DFT results

crystal  case  theory  remark  charge state stable throughout the band gap of In0.5Ga0.5As [e]
a Ga vacancy with added 2 H near the interface of Al2O3 on As-terminated In0.5Ga0.5As(001)  5.4 Å into the In0.5Ga0.5As from interface 1, the upper As-terminated (001) face of In0.5Ga0.5As against Al2O3  TASK  one site in one model; shallow levels aren't counted  -1
interstitial H near the interface of pseudomorphic In0.5Ga0.5As on InP(001)  3.1 Å into the In0.5Ga0.5As from interface 1, bonded to 1 As at charge +1, bonded to 1 Ga at charge -1  HISS  one site in one model; shallow levels aren't counted  1